Simulation summary

1. amorphous InGaZnO4, O atom (bonded to 1 In, 1 Ga and 2 Zn; 2.92 Å from the defect) at an O vacancy (charge 0; the missing O was bonded to 3 In and 1 Zn; nearest metals In at 1.5 Å, In at 2.0 Å, In at 2.4 Å, Zn at 2.5 Å and Zn at 3.1 Å): HSE06 on r2SCAN geometries (remark: such values missed their lab check; a learned potential made the glass) quadrupole coupling C_Q of ¹⁷O 2.91 MHz
2. oxidative addition IrCl(CO)2(g) + H2(g) → IrH2Cl(CO)2(g): transition-state theory with Eckart tunneling on r2SCAN-D4//ωB97X-D3(BJ) (remark: the same calculation in ωB97M-V missed its lab check on rates; overstated, as the saddle lies below the reactants; may be far slower at low pressure) log10 of the rate constant in cm³ molecule⁻¹ s⁻¹ (100 °C, high-pressure limit) -9.7, log10 of the rate constant in cm³ molecule⁻¹ s⁻¹ (200 °C, high-pressure limit) -10.1, log10 of the rate constant in cm³ molecule⁻¹ s⁻¹ (300 °C, high-pressure limit) -10.3, log10 of the rate constant in cm³ molecule⁻¹ s⁻¹ (400 °C, high-pressure limit) -10.5
3. C at the Σ7 (0001) twist grain boundary in hcp Ru, 1 solute atom per 1.33 nm²: r²SCAN (remark: only its sign was checked against measurements) Rice-Wang change in the work of separation per solute atom (negative if embrittling) (solute at its most stable site on either fracture surface) -0.35 eV, change in the work of separation per area (solute at its most stable site on either fracture surface) -0.04 J/m²
4. 2H-MoS2, K_i: HSE06 + a hydrogenic model with r2SCAN's band mass (remark: a lower state may be missing; this method missed its lab check) transition level above valence band (+1/0) 1.36 eV, transition level below conduction band (+1/0) 0.09 eV
5. bare wurtzite ZnO(10-10), Hf atom (in C4H12HfN2; bonded to 2 N, and to 3 O of the surface) of the adsorbed product of the step Hf(NMe2)3* → Hf(NMe2)2* + NMe2* (earlier: Hf(NMe2)4 dissociates at its bond to NMe2), coverage 0.75 per nm²: PBEsol ΔSCF on r2SCAN+rVV10 geometries (remark: not checked against measurements; the product may have lower forms; less sure for a transition metal in a compound) core-level Hf 4f7/2 binding-energy shift (relative to Hf bonded to 4 N in gaseous Hf(NMe2)4) 1.29 eV
6. Au_2 on clean Ti-terminated TiN(111), best structure from the search, no reaction with the substrate: GGA-PBEsol (remark: the same calculation in r2SCAN+rVV10 missed its lab check; the program warned about an electronic state; the slab's magnetism may be an artefact) binding energy per atom against isolated adatoms (positive if bound) 0.05 eV, energy to detach one atom as an isolated adatom 0.09 eV, energy per atom relative to the bulk metal -0.84 eV, binding energy per atom against free atoms (positive if bound) 4.57 eV
7. slab model of the monoclinic Hf0.5Zr0.5O2 (-101) surface (P21/c, free-standing, 8 cation layers), Hf and Zr ordered on alternate planes, each surface having 1 × (2 N in place of 3 O) per 35 Å²: HSE06 on r2SCAN+rVV10 geometries (remark: not checked against measurements) surface energy (mean of both faces, relative to the crystal and free NH3 and H2O at 0 K) 3.22 J/m2, energy relative to the bulk monoclinic (P21/c) phase and free NH3 and H2O at 0 K 880.7 meV per cation, energy change from the bare film (per 3 O replaced by 2 N, taking up NH3 and giving off H2O, negative if favorable) 3.961 eV, magnitude of the difference between its faces' vacuum levels 0.01 eV, change in ionisation energy from the bare film (from the bulk band edge, mean of both faces) 0.30 eV
8. monoclinic HfO2 (P21/c), interstitial Au, in the lowest form on its migration path: GGA-PBEsol (remark: a rival form or path lies close; not checked against measurements) lowest principal value of the elastic dipole (positive if it expands the crystal) (charge +3, Fermi level at the valence band top) 9.7 eV, middle principal value of the elastic dipole (positive if it expands the crystal) (charge +3, Fermi level at the valence band top) 17.2 eV, highest principal value of the elastic dipole (positive if it expands the crystal) (charge +3, Fermi level at the valence band top) 22.9 eV
9. SiO2(101) surface (α-cristobalite) bearing 4.9 OH/nm² as single silanols, reaction O-Zr(C5H5)(NMe2)2* + H → O-Zr(C5H5)(NMe2)* + HNMe2 (ligand's removal by a hydrogen atom; following O-H* + ZrCp(NMe2)3 → O-Zr(C5H5)(NMe2)2* + HNMe2; the grafted Zr is bonded to one O of the surface), surface cell area 1.63 nm²: RPBE//r2SCAN+rVV10 (remark: not checked against measurements) transition-state energy (relative to the separated reactants) -0.25 eV
10. gaseous Mo(OH)4⁻, quartet, anion of: tetrahydroxomolybdenum: ωB97X-D3(BJ) (remark: a ground state's spin is unsure) Hirshfeld charge on the Mo atom 0.51 e, least positive Hirshfeld charge on one hydroxo ligand -0.42 e, most positive Hirshfeld charge on one hydroxo ligand -0.33 e, Hirshfeld spin population on the Mo atom 2.62, lowest Hirshfeld spin population on one hydroxo ligand 0.07, highest Hirshfeld spin population on one hydroxo ligand 0.12
11. the gas-phase dissociative ionization e⁻ + SiCl2(NH3) → SiCl(NH3) + Cl⁺ + 2 e⁻: PBE0-D3(BJ)//ωB97X-D3(BJ) (remark: not checked against measurements) thermochemical threshold energy at 0 K 17.36 eV
12. gas-phase reaction SiH4 + HF → SiH3F + H2: r2SCAN-D4//PBE0-D3(BJ) reaction enthalpy at 298 K -114.2 kJ/mol